DFT results

Compound, Symmetry, Functional, Result
Pd7ZnBi2As2, C2/m, DFT-r2SCAN, 4d orbital population per Pd atom (occupied states) 9.3; band center ε_4d − E_F of occupied Pd states -3.06 eV; 3d orbital population per Zn atom (occupied states) 10; band center ε_3d − E_F of occupied Zn states -6.90 eV; 6s orbital population per Bi atom (occupied states) 1.8; band center ε_6s − E_F of occupied Bi states -10.86 eV
Sc2Se2S, C2/m, DFT-r2SCAN, bulk modulus K 54 GPa